DFT-PBEsol predicts that Pt2CoFe (100) (I4/mmm, tetragonal) (5.7 Å film) has a nearest-neighbor distance averaged over all atoms of 2.605 angstrom, a height difference between the highest and lowest nuclei in the film of 3.724 angstrom and a shortest interatomic distance of 2.596 angstrom.

DFT-PBEsol gives a thin film exposing the (100) face of SnInPd2Sr (about 9 Å thick (on the ordered crystal's own axes), with Si for the outermost Sn) a nearest-neighbor distance averaged over all atoms of 2.629 angstrom, a vertical distance between the top and bottom atoms of 6.881 angstrom and a first-neighbor distance from a substitutional site to the film's host atoms of 2.314 angstrom.

DFT (r2SCAN) predicts that the (010) surface of Mg2Rh3Si (Cmmm) (6.3 Å film) has a nearest-neighbor distance averaged over all atoms of 2.541 angstrom, a height difference between the highest and lowest nuclei in the film of 4.657 angstrom and a shortest interatomic distance of 2.457 angstrom.

DFT (r2SCAN) predicts that CrCu2Na2Te4 (010) (C2/m, monoclinic) (5.9 Å film) has a nearest-neighbor distance averaged over all atoms of 2.667 angstrom, a height difference between the highest and lowest nuclei in the film of 4.790 angstrom and a shortest interatomic distance of 2.522 angstrom.

hybrid DFT (HSE06) gives GaBiO3 (010) (Pmc21, orthorhombic) (5.9 Å film) a nearest-neighbor distance averaged over all atoms of 1.958 angstrom, a height difference between the highest and lowest nuclei in the film of 4.465 angstrom and a shortest interatomic distance of 1.830 angstrom.

DFT (r2SCAN) gives SnZrHf (100) (P4/nmm, tetragonal) (4.1 Å film) a nearest-neighbor distance averaged over all atoms of 2.894 angstrom, a height difference between the highest and lowest nuclei in the film of 2.798 angstrom and a shortest interatomic distance of 2.869 angstrom.

DFT (r2SCAN) predicts that tetragonal antiperovskite Cr3NAs (100) (10.5 Å film) (remark: doubtful) has a nearest-neighbor distance averaged over all atoms of 2.055 angstrom, a height difference between the highest and lowest nuclei in the film of 10.26 angstrom and a shortest interatomic distance of 1.894 angstrom.

DFT-PBEsol predicts that CuPt2Co2 (110) (Imm2, orthorhombic) (6.4 Å film) has a nearest-neighbor distance averaged over all atoms of 2.480 angstrom, a height difference between the highest and lowest nuclei in the film of 4.385 angstrom and a shortest interatomic distance of 2.411 angstrom.

DFT (r2SCAN) gives SnTi3 (110) (Cmcm, orthorhombic) (10.0 Å film) a nearest-neighbor distance averaged over all atoms of 2.720 angstrom, a height difference between the highest and lowest nuclei in the film of 8.587 angstrom and a shortest interatomic distance of 2.599 angstrom.

DFT-PBEsol gives Y2MgS3 (10-10) (P-3m1, trigonal) (9.8 Å film) a nearest-neighbor distance averaged over all atoms of 2.570 angstrom, a height difference between the highest and lowest nuclei in the film of 8.620 angstrom and a shortest interatomic distance of 2.399 angstrom.

DFT (r2SCAN) gives GaNiZr (10-10) (P-62m, hexagonal) (11.8 Å film) a nearest-neighbor distance averaged over all atoms of 2.546 angstrom, a height difference between the highest and lowest nuclei in the film of 10.42 angstrom and a shortest interatomic distance of 2.458 angstrom.

hybrid DFT (HSE06) predicts that ZnHgBeTe3 (010) (Imm2, orthorhombic) (6.4 Å film) has a nearest-neighbor distance averaged over all atoms of 2.560 angstrom, a height difference between the highest and lowest nuclei in the film of 4.801 angstrom and a shortest interatomic distance of 2.388 angstrom.